Computed values

Formula & Symmetry & Case & Functional & C$_{Q}$(¹⁴N) [MHz] & Site spin magnetisation (Voronoi-cell integration) [electrons] \\
\hline
monoclinic zirconia & P2$_{1}$/c & Nb atom occupying a Zr lattice site paired with a N atom occupying an O lattice site, charge -1, spin 1/2, on the O site with 4 Zr at a mean 2.21 Å, about C1 symmetry, nucleus: N with 1 Nb at 2.04 Å and 3 Zr at 2.14 to 2.21 Å, part of the defect, 2.04 Å from the atom with the most spin & r²SCAN on HSE06 geometries & -0.78 & 0.005 \\